First-principles data

Within HSE06 on r²SCAN geometries, an H atom (of a hydroxyl; nearest O at 0.986 and 1.80 Å; its O has Zn at 1.93 Å (which has 4 O), In at 2.08 Å (6 O)) at interstitial H (charge +1; as a hydroxyl; nearest metals Zn at 2.5 Å, In at 2.6 Å, Ga at 3.0 Å, In at 3.0 Å and In at 3.2 Å) in amorphous InGaZnO4 (remark: such values missed their lab check, which had only other elements; a learned potential made the glass; includes a lasting rearrangement of the glass) is found to have a quadrupolar coupling C_Q(²H) of 0.231 MHz and an asymmetry parameter η of the electric field gradient tensor of 0.09.